Computed values

Compound	Space group	System	expt.	Functional	Remark	Result
magnesium manganese boride (MgMn2B2)	I4/mmm, tetragonal	-	-	DFT-r2SCAN	doubtful: it relaxed to a cell whose proportions differ from the given one's by over 8%	calculated band gap 0.00 eV
Ir-Ag-Cu compound Ir4AgCu	Amm2, orthorhombic	-	-	PET-OMat-S (machine-learned potential)	-	lowest optical phonon at the zone centre (negative if imaginary) 90.55 cm⁻¹
Hf-V-In compound Hf2VIn	P4/mmm, tetragonal	-	-	DFT-r2SCAN	-	energy of formation -0.12 eV/atom
palladium sulfide (Pd3S)	Cmcm, orthorhombic	uniaxial strain ∥ [100]: -1.5%	-	DFT-r2SCAN	-	longest distance from S to its first shell of neighbours 2.364 Å; mean transverse strain 0.720 %
strontium calcium zinc phosphide (SrCaZnP2)	Cmc2_1, orthorhombic	-3% (001) biaxial strain	-	PET-OMat-S+D3(BJ) (machine-learned potential)	-	volume 21.9 Å³/atom
Ti-Mo-Ni-Al compound TiMoNiAl5	P2, monoclinic	-	-	PET-OMat-S (machine-learned potential)	-	shear modulus (Hill average) 76.03 GPa; Young's modulus (Hill average) 190.7 GPa; Poisson's ratio (Hill average) 0.254; longitudinal speed of sound in a polycrystal 6.971 km/s; transverse speed of sound in a polycrystal 4.004 km/s; elastic Debye temperature 539.6 K
cadmium sulfide (CdS)	R3m, rhombohedral	-	CdS (hexagonal): band gap 2.5 eV (direct, bulk)	DFT (LDA)	-	calculated band gap 0.83 eV
W-Mo-Cu-Co compound W3MoCu2Co10	P4/mmm, tetragonal	external pressure of 2.5 GPa	-	DFT-r2SCAN	-	volume 11.5 Å³/atom
MgB2S4	I4/m, tetragonal	-	-	SevenNet-l3i5 (machine-learned potential)	-	lowest optical phonon at the zone centre (negative if imaginary) 70.85 cm⁻¹
gadolinium cobalt germanide (GdCo2Ge2)	I4/mmm, tetragonal	-	-	MS0	-	net moment 0.00 μB/atom
Pt-Ni compound Pt8Ni	I4/mmm, tetragonal	-	-	PET-OMat-S (machine-learned potential)	-	lowest optical phonon at the zone centre (negative if imaginary) 82.06 cm⁻¹
C20H14MnO10	P-1, triclinic	-	-	DFT-HSE06	-	calculated band gap 2.37 eV
indium gallium aluminum nitride (In2GaAl5N8)	Cm, monoclinic	-	-	DFT-HSE06	-	calculated band gap 3.13 eV
C14H14B2N2O12Pt	P-1	at 1.5 GPa	-	r2SCAN+D3(BJ)	-	calculated smallest direct gap 1.700 eV
iron indium silicide (Fe6InSi)	P-6m2, hexagonal	-	-	PET-OMat-S (machine-learned potential)	-	lowest optical phonon at the zone centre (negative if imaginary) 107.9 cm⁻¹
TaNO	C2/m	+0.8% biaxial strain in the (100) plane	-	DFT-r2SCAN	doubtful	hole mass (harmonic mean over directions) 1.186 m_e
disodium cyanamide (Na2CN2)	C2/m, monoclinic	-	-	DFT-r2SCAN	-	mean electron mass 0.69 m_e
barium molybdenum tungsten oxide (Ba6MoWO12)	R-3, rhombohedral	+2% (10-10) biaxial strain	-	DFT-PBEsol	doubtful	hole mass (harmonic mean over directions) 4.236 m_e
Mn-Mo-Ir compound MnMoIr6	P-6m2, hexagonal	++− spin pattern	-	DFT-r2SCAN	doubtful	energy relative to the parallel start 46.31 meV per Mn atom
U-Ni-Zn-Sn compound U2NiZnSn2	P-6m2, hexagonal	+1% (0001) biaxial strain	-	DFT-r2SCAN	-	volume 20.4 Å³/atom
PbCu2SiTe4	I222	-	-	PET-OMat-S (machine-learned potential)	-	lowest optical phonon at the zone centre (negative if imaginary) -47.57 cm⁻¹
MgZnO2	C2/m	at 8 GPa	-	DFT-PBEsol	-	mean electron mass 0.28 m_e
AlGa5As4Sb2	P3m1, trigonal	-	-	PET-OMat-S (machine-learned potential)	-	elastic constant C44 27.15 GPa; Poisson's ratio (Hill average) 0.248; Vickers hardness (empirical estimate) 4.907 GPa; longitudinal speed of sound in a polycrystal 4.440 km/s; transverse speed of sound in a polycrystal 2.569 km/s; elastic Debye temperature 287.2 K
Rb2GeH5F	I4mm, tetragonal	lattice parameters set to Rb2SiH5F values	-	PET-MAD-S 1.6 (machine-learned potential)	-	bulk modulus 20 GPa